Formula; Symmetry; System; Theory; Remark; Result
Cs2RbTaO8; I-42m; +3% biaxial strain in the (001) plane, other dimensions held; DFT (LDA); doubtful; "directionally averaged hole effective mass (harmonic mean) 5.594 m0; energy relative to the unstrained structure 9.105 meV per atom"
Zn5CaO6; P31m; -; PBE+D4; -; directionally averaged hole effective mass (harmonic mean) 0.706 m0
WO3; P-421m; +2% biaxial strain in the (001) plane; DFT (LDA); -; directionally averaged hole effective mass (harmonic mean) 1.653 m0
MgZnSi2O6; R3; -; DFT-PBEsol; -; directionally averaged hole effective mass (harmonic mean) 2.371 m0